Calculated properties

DFT-r2SCAN gives Ag2Au4Zn5 (space group C2/m) a first-neighbor distance r(Au–Zn) of 2.55 angstrom and a first-neighbor distance r(Ag–Zn) of 2.73 angstrom.
r2SCAN+U+rVV10 gives Ag2CoI4 (space group I-42m) a first-neighbor distance r(Co–I) of 2.62 angstrom and a first-neighbor distance r(Ag–I) of 2.81 angstrom.
DFT-r2SCAN gives Ca4Ag2N (space group I41/amd) a first-neighbor distance r(Ca–N) of 2.36 angstrom and an Ag–Ag nearest-neighbor distance of 3.12 angstrom.
DFT-r2SCAN gives Zr5IrZn4 (space group P4/mmm) a first-neighbor distance r(Zr–Ir) of 2.84 angstrom and a first-neighbor distance r(Zr–Zn) of 2.87 angstrom.
DFT-r2SCAN predicts that SrAg2Sn2 (space group I4/mmm) has a first-neighbor distance r(Ag–Sn) of 2.79 angstrom and a first-neighbor distance r(Sr–Sn) of 3.61 angstrom.
r2SCAN+rVV10 gives ruthenium(III) bromide (RuBr3) (space group Pmmn) a first-neighbor distance r(Ru–Br) of 2.47 angstrom.
r2SCAN+U gives Ni13Al4Sb2Si2O28 (space group C2/m) a first-neighbor distance r(Si–O) of 1.60 angstrom, a first-neighbor distance r(Al–O) of 1.74 angstrom, a first-neighbor distance r(Ni–O) of 1.93 angstrom and a first-neighbor distance r(Sb–O) of 1.99 angstrom.
DFT-r2SCAN gives AgVS2 (space group C2/m) a first-neighbor distance r(Ag–S) of 2.37 angstrom and a first-neighbor distance r(V–S) of 2.40 angstrom.
DFT-r2SCAN gives Pb2MgIrO6 (space group P21/c) a first-neighbor distance r(Ir–O) of 1.92 angstrom, a first-neighbor distance r(Mg–O) of 2.08 angstrom and a first-neighbor distance r(Pb–O) of 2.52 angstrom.
r2SCAN+rVV10 gives BaBiAlS4 (space group P21/m) a first-neighbor distance r(Al–S) of 2.21 angstrom, a first-neighbor distance r(Bi–S) of 2.68 angstrom and a first-neighbor distance r(Ba–S) of 3.06 angstrom.
r2SCAN+rVV10 predicts that arsenic nitride (AsN) (space group C2/m) has a N–N nearest-neighbor distance of 1.09 angstrom and an As–As nearest-neighbor distance of 2.47 angstrom.
r2SCAN+U predicts that K3PuO4(OH)2·2H2O (space group P21/c) has a first-neighbor distance r(O–H) of 0.97 angstrom, a first-neighbor distance r(Pu–O) of 1.84 angstrom and a first-neighbor distance r(K–O) of 2.69 angstrom.
r2SCAN+U gives MgV2O4 (space group P1) a first-neighbor distance r(V–O) of 1.90 angstrom and a first-neighbor distance r(Mg–O) of 1.94 angstrom.
DFT-r2SCAN predicts that La2CrNi3As4 (space group P-4m2) has a first-neighbor distance r(Ni–As) of 2.39 angstrom, a first-neighbor distance r(Cr–As) of 2.53 angstrom and a first-neighbor distance r(La–As) of 3.17 angstrom.
r2SCAN+rVV10 gives YRhBi2 (space group P4/nmm) a first-neighbor distance r(Rh–Bi) of 2.75 angstrom, a first-neighbor distance r(Y–Rh) of 3.13 angstrom and a Bi–Bi nearest-neighbor distance of 3.21 angstrom.
DFT-r2SCAN gives CaCo4Ga8 (space group I4/mmm) a first-neighbor distance r(Co–Ga) of 2.49 angstrom and a first-neighbor distance r(Ca–Ga) of 2.88 angstrom.
DFT-r2SCAN gives Sc2Ru2Al (space group Immm) a Ru–Ru nearest-neighbor distance of 2.50 angstrom, a first-neighbor distance r(Ru–Al) of 2.54 angstrom and a first-neighbor distance r(Sc–Ru) of 2.74 angstrom.
DFT-r2SCAN predicts that In2NpO6 (space group P42/mnm) has a first-neighbor distance r(Np–O) of 2.07 angstrom and a first-neighbor distance r(In–O) of 2.14 angstrom.
DFT-r2SCAN predicts that FrSeO2F (space group P21/m) has a first-neighbor distance r(Se–O) of 1.64 angstrom, a first-neighbor distance r(Se–F) of 1.88 angstrom and a first-neighbor distance r(Fr–O) of 3.17 angstrom.
r2SCAN+rVV10 gives KTlSiTe2S (space group C2/m) a first-neighbor distance r(Si–S) of 2.19 angstrom, a first-neighbor distance r(Si–Te) of 2.46 angstrom, a first-neighbor distance r(Tl–Te) of 3.20 angstrom and a first-neighbor distance r(K–S) of 3.46 angstrom.
DFT-r2SCAN predicts that PaNpO4 (space group P4/mmm) has a first-neighbor distance r(Pa–O) of 2.32 angstrom and a first-neighbor distance r(Np–O) of 2.41 angstrom.
DFT-r2SCAN gives Ba2OsO6 (space group Fm-3m) a first-neighbor distance r(Os–O) of 1.85 angstrom and a first-neighbor distance r(Ba–O) of 2.91 angstrom.
DFT-r2SCAN predicts that Hf2PdGe2 (space group C2/m) has a first-neighbor distance r(Pd–Ge) of 2.44 angstrom and a first-neighbor distance r(Hf–Ge) of 2.73 angstrom.
DFT-r2SCAN gives CoRh14Pt (space group Amm2) a first-neighbor distance r(Co–Rh) of 2.66 angstrom, a Rh–Rh nearest-neighbor distance of 2.66 angstrom and a first-neighbor distance r(Rh–Pt) of 2.68 angstrom.